Computed values

Within HSE06, the Al_{In} defect in bixbyite indium oxide in Ia3̄ (charge +1, spin 1/2, on the In site with 6 O at a mean 2.19 Å, about C2 symmetry, nucleus: In with 6 O at 2.12 to 2.34 Å, 2.34 Å from the atom with the most spin, mean of 2 alike) is found to have a quadrupole coupling eQVzz/h of ¹¹⁵In of 218 MHz, a field-gradient asymmetry η of 0.49, a net spin on the atom (in its Voronoi cell) of -0.004 electrons, a net s spin on the atom (in its PAW sphere) of -0.002 electrons and a net p spin on the atom (in its PAW sphere) of -0.003 electrons.